First-principles data

[r²SCAN+rVV10] Ir(111) with a quarter monolayer of O adsorbed at fcc hollows in a (2×2) pattern, O atom (bonded to C and Ti, and to Ir of the surface; one of 3 alike) of intact adsorbed Ti(OMe)4, areal coverage of 0.98 per square nanometer (remark: a bond of the surface opens): bond length O-C = 1.42 Å, bond length O-Ti = 2.05 Å, bond length O-Ir (to the surface) = 2.10 Å, height above the adsorbate-free surface's top heavy atom = 0.9 Å
[r2SCAN meta-GGA] a-In-Zn-O (cation ratio In:Zn = 1:3), In atom (bonded to 5 O; 3.33 Å from the defect) (the lower in shift of 2 such) at an O vacancy holding two H (charge 0; as two H on metals; the missing O was bonded to 1 In and 3 Zn; nearest metals In at 2.0 Å, Zn at 2.1 Å, Zn at 2.1 Å, Zn at 2.3 Å and In at 3.3 Å) (remark: not checked against measurements; a learned potential made the glass; with the core hole its sign may differ): initial-state In 1s binding-energy shift (relative to its element's mean in the defect-free film) = 0.22 eV, initial-state In 1s binding-energy shift (relative to the same atom without the defect) = 0.07 eV
[r²SCAN+rVV10] bare θ-TaN(0001), ending in Ta, etch step XeF2(g) → F (on 3 Ta) + XeF (near the surface, with no covalent bond to it) (XeF2 breaking its Xe-F bond), 0.89 nm² cell (remark: not checked against measurements; its electronic state is in doubt; the surface is metastable, as it has a lower form): reaction energy (from the separated reactants to the product) = -4.97 eV
[r2SCAN meta-GGA] 4H-SiC, Cl substituting for C paired with P substituting for Si, 4H polytype, charge 0, Cs symmetry, local vibrational mode: the highest of 3, mostly of atoms other than the defect's P, in a phonon gap: share of the mode's kinetic energy (on a C 1.81 Å from the defect's P, the higher in share of 2 such) = 0.61, share of the mode's kinetic energy (on a Si 2.48 Å from the defect's P) = 0.11, share of the mode's kinetic energy (on a C 1.81 Å from the defect's P, the lower in share of 2 such) = 0.04, share of the mode's kinetic energy (on the defect's P) = 0.03
[binary-encounter-Bethe (BEB) theory on G0W0 levels//ωB97X-D3(BJ)] gaseous NS, name: nitrogen monosulfide (remark: this method missed its lab check): peak total electron-impact ionization cross section = 5.01 Å²
[binary-encounter-Bethe (BEB) theory on Hartree-Fock orbitals with an ωB97M-V threshold] gaseous V(O)Me3, name: trimethyloxovanadium (remark: not checked against measurements): total electron-impact ionization cross section at 12 eV = 0.337 Å², total electron-impact ionization cross section at 15 eV = 1.31 Å²
[HSE06 hybrid DFT] As dangling bond (backed by two Ga and one In) with Se in place of the As near the interface of Al2O3 on In0.5Ga0.5As(110), d = 0.6 Å into In0.5Ga0.5As, measured from interface 1 (Al2O3 on the upper (110) face of In0.5Ga0.5As) (remark: one site in one model; shallow levels aren't counted): stable charge across the gap of In0.5Ga0.5As = 0.00 e
[HSE06 on r²SCAN geometries] single Ir impurity atom in a bond-switched amorphous SiO2 network at ordinary density, lowest-energy site per supercell, averaged over supercells (remark: not checked against measurements; the glass is a bond-switching model; inside a band): transition level above valence band (+3/+2) = -0.29 eV
[r2SCAN meta-GGA] an extra Ir atom in porous organosilicate glass (SiCOH) with two methyl groups to three Si, charge +1, mean over cells (remark: not checked against measurements; the glass is a bond-switching model; a lower path may be missing; a saddle is unconfirmed): barrier to migrate 10 Å from its lowest site = 3.76 eV
[r2SCAN meta-GGA] a-Ga-Zn-O (cation ratio Ga:Zn = 1:1), Ga atom (bonded to 4 O at 1.82 to 1.89 Å) (the higher in coupling of 2 such), melt-quench model no. 6, without defects (remark: such values missed their lab check; a learned potential made the glass): quadrupole coupling C_Q of ⁷¹Ga = 15.6 MHz, field-gradient asymmetry η = 0.25
[r²SCAN+rVV10] Ti-alloyed polar Pca2₁ HfO2 with Ti on 12.5% of cation sites, (001)-oriented film at 0% epitaxial strain, biaxial, one Hf28Ti4O64 special quasirandom structure, uniform switching in which polar layers become spacers and vice versa (remark: not checked against measurements): switching barrier = 43.9 meV per formula unit, energy of the reversed state relative to the start, with the dopants left in place = -0.2 meV per formula unit, spontaneous polarization (half the charge switched along c) = 53.9 μC/cm²
[PBEsol on r²SCAN geometries] W2N in I41/amd, tetragonal, Mn at an interstitial site (remark: not checked against measurements; the host's order may not be its lowest): solution energy (against bulk Mn) = 4.66 eV